hexagonal Nb$_2$CN (P$\bar{6}$m2) was studied in HSE, where its density of states within about 0.2 eV of the Fermi level equals 0.350 states/eV per atom.
Within vdW-DF-cx, the (100) surface plane of tetragonal Zn$_2$Cu$_4$Y (I4/mmm) (9.5 Å slab) (remark: doubtful) is found to have a density of states within about 0.2 eV of the Fermi level of 0.404 states/eV per atom.
The (11$\bar{2}$0) surface plane of rhombohedral Ga$_2$InRhSc$_4$ (R$\bar{3}$m) (7.1 Å slab) was studied in r²SCAN, where its density of states within about 0.2 eV of the Fermi level equals 0.784 states/eV per atom.
Within r²SCAN, hexagonal Ru$_3$Mo$_2$W (P$\bar{6}$m2) is found to have a density of states within about 0.2 eV of the Fermi level of 0.830 states/eV per atom.
tetragonal Sn$_4$AuIr (P4/mmm) was studied in OFR2, where its density of states within about 0.2 eV of the Fermi level equals 0.371 states/eV per atom.
The (11-20) surface of Co2AgAl (P3m1) (8.1 Å film) was studied in v2-sregTM, where its density of states within about 0.2 eV of the Fermi level equals 0.670 states/eV per atom, its spin polarisation near the Fermi level equals -36.49 % and its largest spin moment on one atom equals 1.998 μB.
The (10$\bar{1}$0) surface plane of trigonal PdCo$_4$ (P$\bar{3}$m1) (8.8 Å slab) was studied in r²SCAN, where its density of states within about 0.2 eV of the Fermi level equals 0.763 states/eV per atom, its spin polarisation near the Fermi level equals -64.72 % and its largest spin moment on one atom equals 2.112 μB.
Within r²SCAN, a thin (100)-oriented layer of AgAuSc (~9 Å thick, outermost Ag replaced by Zn) is found to have a density of states within about 0.2 eV of the Fermi level of 0.397 states/eV per atom.